Computed values

According to r2SCAN, the (110) face of Y2CoAl (P4/mmm, tetragonal) (film 9.6 angstroms in thickness) has a mean nearest-neighbour (NN) spacing of 2.921 angstrom, a slab thickness between the outermost nuclei of 7.565 angstrom and a smallest interatomic separation of 2.791 angstrom.
At the r2SCAN level, the (100) face of Ta2CoSi2 (C2/m, monoclinic) (film 8.4 angstroms in thickness) shows a mean nearest-neighbour (NN) spacing of 2.410 angstrom, a slab thickness between the outermost nuclei of 7.868 angstrom and a smallest interatomic separation of 2.171 angstrom.
According to HSE06+D3, an atomically thin sheet of RhPoBr (C2/m, monoclinic) (3 layers thick) has a mean nearest-neighbour (NN) spacing of 2.632 angstrom, a thickness d from the bottommost to the topmost atom of 14.96 angstrom and an average layer-to-layer distance of 6.027 angstrom.
According to r2SCAN, the (100) face of MgRh2Ni (I-4m2, tetragonal) (film 7.5 angstroms in thickness) has a mean nearest-neighbour (NN) spacing of 2.554 angstrom, a slab thickness between the outermost nuclei of 6.101 angstrom and a smallest interatomic separation of 2.487 angstrom.
At the r2SCAN level, the (100) face of Ca2CuO2Cl2 (I4/mmm, tetragonal) (film 7.6 angstroms in thickness) shows a mean nearest-neighbour (NN) spacing of 2.277 angstrom, a slab thickness between the outermost nuclei of 6.905 angstrom and a smallest interatomic separation of 1.900 angstrom.
According to r2SCAN+D3(BJ), an atomically thin sheet of VSn2Se6 (C2/m, monoclinic) (1-layer-thick film) has a mean nearest-neighbour (NN) spacing of 2.609 angstrom, a thickness d from the bottommost to the topmost atom of 3.212 angstrom, a length of lattice vector a of 3.683 angstrom and a cell length b of 19.64 angstrom.
According to HSE06, the (100) face of Ba2CoB2O6 (C2/m, monoclinic) (film 12.5 angstroms in thickness) (remark: not the ground state) has a mean nearest-neighbour (NN) spacing of 1.687 angstrom, a slab thickness between the outermost nuclei of 12.21 angstrom and a smallest interatomic separation of 1.345 angstrom.
At the PBEsol level, the (010) face of BaS2 (C2/c, monoclinic) (film 9.4 angstroms in thickness) shows a mean nearest-neighbour (NN) spacing of 2.420 angstrom, a slab thickness between the outermost nuclei of 7.340 angstrom and a smallest interatomic separation of 2.074 angstrom.
According to PBEsol, the (101) face of MnFe2Ni3 (P4/mmm, tetragonal) (film 9.5 angstroms in thickness) has a mean nearest-neighbour (NN) spacing of 2.407 angstrom, a slab thickness between the outermost nuclei of 8.626 angstrom and a smallest interatomic separation of 2.281 angstrom.
According to PBEsol, the (001) surface of MnFe4 (I4/mmm) (14.0 Å film) has a mean nearest-neighbour (NN) spacing of 2.403 angstrom, a slab thickness between the outermost nuclei of 12.58 angstrom and a smallest interatomic separation of 2.397 angstrom.
At the PBEsol level, the (001) surface of Pt5NiCu6 (Immm) (17.1 Å film) shows a mean nearest-neighbour (NN) spacing of 2.563 angstrom, a slab thickness between the outermost nuclei of 15.16 angstrom and a smallest interatomic separation of 2.517 angstrom.
According to HSE06, the (11-20) face of Cd3HgZnS5 (R3m, rhombohedral) (film 4.1 angstroms in thickness) has a mean nearest-neighbour (NN) spacing of 2.400 angstrom, a slab thickness between the outermost nuclei of 2.511 angstrom and a smallest interatomic separation of 2.257 angstrom.
At the HSE06 level, the (010) face of MgCdSe2 (Cm, monoclinic) (film 10.6 angstroms in thickness) shows a mean nearest-neighbour (NN) spacing of 2.561 angstrom, a slab thickness between the outermost nuclei of 8.944 angstrom and a smallest interatomic separation of 2.499 angstrom.
According to r2SCAN, the (110) surface of Sc3In2Te6 (C2/m) (5.9 Å film) has a mean nearest-neighbour (NN) spacing of 2.863 angstrom, a slab thickness between the outermost nuclei of 5.216 angstrom and a smallest interatomic separation of 2.798 angstrom.
According to r2SCAN, the (10-10) face of Mg6PtGa2 (P-62m, hexagonal) (film 13.4 angstroms in thickness) has a mean nearest-neighbour (NN) spacing of 2.760 angstrom, a slab thickness between the outermost nuclei of 11.40 angstrom and a smallest interatomic separation of 2.653 angstrom.
According to r2SCAN, the (001) face of Ti3Ni (Cmcm, orthorhombic) (film 8.2 angstroms in thickness) has a mean nearest-neighbour (NN) spacing of 2.450 angstrom, a slab thickness between the outermost nuclei of 6.094 angstrom and a smallest interatomic separation of 2.355 angstrom.